ScB3N4 (Imm2), at a pressure of 3 GPa by LAK -> density of electronic states g(E) within roughly 0.2 eV on either side of the Fermi level 0.177 states/eV per atom
HfZrPtAl (F-43m) by DFT (PBEsol) -> density of electronic states g(E) within roughly 0.2 eV on either side of the Fermi level 1.543 states/eV per atom, average Fermi velocity 2.434 10⁵ m/s
ZrMoTe8 (P422) by DFT (PBE) -> density of electronic states g(E) within roughly 0.2 eV on either side of the Fermi level 0.290 states/eV per atom
NbNiAl2 (I-4m2), +1.5% equibiaxial strain in (001) by DFT (PBE) -> density of electronic states g(E) within roughly 0.2 eV on either side of the Fermi level 0.839 states/eV per atom, strain energy 4.011 meV per atom, mean in-plane stress σ∥ (positive = tensile) 2.851 GPa
YGa3 (Pm-3m) by r2SCAN meta-GGA -> density of electronic states g(E) within roughly 0.2 eV on either side of the Fermi level 0.384 states/eV per atom
titanium(IV) sulfide (TiS2) (P-3m1), +2.4% equibiaxial strain in (0001) by LDA (VWN) (remark: doubtful) -> density of electronic states g(E) within roughly 0.2 eV on either side of the Fermi level 0.179 states/eV per atom
LaAgPb5 (P4/mmm) by r2SCAN meta-GGA -> density of electronic states g(E) within roughly 0.2 eV on either side of the Fermi level 0.425 states/eV per atom
Cu2Al3 (P-3m1) by r2SCAN meta-GGA -> density of electronic states g(E) within roughly 0.2 eV on either side of the Fermi level 0.207 states/eV per atom